Computed values

crystal  case  method  remark  r(Cl–Hf) for the newly formed bond, product [Å]  r(P–O) for the newly formed bond, product [Å]
uncovered amorphous HfO2 surface  ligand transfer O* + PCl3 → O-PCl2* + Cl*, which hands Cl to a top Hf atom (originally bonded to 5 O), surface unit cell of 1.19 nm²  r²SCAN+rVV10  one patch of a glass that a learned potential made  2.39  1.59